Calculated properties

beta-Cr₂N (P3̄1m), at p = 16 GPa / TASK / density of electronic states g(E) within roughly 0.2 eV on either side of the Fermi level: 0.958 states/eV per atom
BaVO2H (P4/mmm) / AM05 / net magnetization: 0.4 Bohr magnetons per atom